First-principles data

Calculations on a Zn atom (bonded to 4 O at 1.97 to 2.09 Å) in a-InGaZnO4 (cooling rate 3 K/ps) (defect-free, quenched sample 8) with r2SCAN (remark: such values missed their lab check; a learned potential made the glass) yield a C_Q(⁶⁷Zn) of 34.3 MHz and an EFG asymmetry parameter η of 0.41.